Si(100)-(2×1):NH$_{2}$,H (1 NH$_{2}$ + 1 H per dimer, all NH$_{2}$ on one side of the row), reaction N-H* + SiH(NMe2)3 → N-SiH(NMe2)2* + HNMe2 (first ligand exchange), in-plane supercell area of 1.18 nm² by r²SCAN+rVV10 (remark: its k-points omit Γ, so the gap may be too wide) -> slab LUMO energy relative to vacuum after the reaction step (any gaseous product removed) -2.83 eV
β-Si3N4(0001) with 6.0 NH2 and 6.0 NH per nm², reaction N-H* + SiMe3(NHSiMe3) → N-SiMe2(NHSiMe3)* + CH4 (first ligand exchange), 1.50 nm² cell by HSE06-D3(BJ)//r²SCAN+rVV10 -> slab LUMO energy relative to vacuum after the reaction step (any gaseous product removed) -0.91 eV
OH-terminated SiO$_{2}$(101) (α-cristobalite, single silanols, 4.9 OH nm⁻²), etch step (*O)3SiH + HF(g) + H2O(g) → (*O)3SiF + H2(g) + H2O(g) (HF replacing H, with H2O as the proton's relay), simulation cell of 1.63 nm² by HSE06-D3(BJ)//r²SCAN+rVV10 -> lowest unoccupied energy level of the slab relative to vacuum after the reaction step and removal of any gaseous product -1.40 eV
silicon (001)-2x1 passivated with chlorine except at the sites involved, reaction CH3* + H* → CH4(g) (recombinative desorption) at the two atoms of one dimer (Ge-CH3 and Ge-H), in-plane supercell area of 2.36 nm² by r²SCAN+rVV10 (remark: its k-points omit Γ, so the gap may be too wide) -> slab LUMO energy relative to vacuum after the reaction step (any gaseous product removed) -4.98 eV
Ge(111) with a single hydrogen atom chemisorbed on each first-layer germanium atom, etch step (*Ge)SiHF2 + H2O(g) → *GeH + SiHF2(OH)(g) (H2O breaking the last Si-Ge back bond), simulation cell of 1.25 nm² by r²SCAN+rVV10 (remark: its k-points omit Γ, so the gap may be too wide) -> lowest unoccupied energy level of the slab relative to vacuum after the reaction step and removal of any gaseous product -3.20 eV
AlN(10$\bar{1}$0) with all top-layer Al and N atoms singly terminated by OH and H, respectively, etch step *Al + *OH + HF(g) → *Al-F + H2O(g) (HF turning OH into H2O), simulation cell of 0.93 nm² by HSE06-D3(BJ)//r²SCAN+rVV10 (remark: the surface is metastable, as it has a lower form) -> lowest unoccupied energy level of the slab relative to vacuum after the reaction step and removal of any gaseous product -1.91 eV
H-terminated 4H-SiC(000$\bar{1}$), reaction SiH2Cl2(g) + H* → SiH2Cl* + HCl(g) (exchange with a surface group; the two bonds swap partners) at a surface C atom, in-plane supercell area of 0.98 nm² by r²SCAN+rVV10 (remark: its k-points omit Γ, so the gap may be too wide) -> slab LUMO energy relative to vacuum after the reaction step (any gaseous product removed) -1.60 eV